HSE06 run on fluorite-type CaF2, Li hopping between interstitial positions, q = +1 finished: E_mig for 3D diffusion = 1.10 eV
HSE06 run on alpha-Al2O3, (F_O + Mg_Al) complex (remark: shallow levels aren't counted) finished: highest stable q = 1 e, minimum stable charge = -2 e
r2SCAN run on Ca2TiO4 (space group Pnma), v_Ti^{0}, titanium-rich environment finished: formation enthalpy = 14.04 eV
HSE06 run on beta-Si3N4 (space group P6_3/m), (Mg_Si + Mg_Si) complex (remark: the host may rearrange around Mg_Si–Mg_Si(-1)) finished: Eb (positive means attraction) for Mg_Si^{-} + Mg_Si^{0} → (Mg_Si-Mg_Si)^{-} = 1.23 eV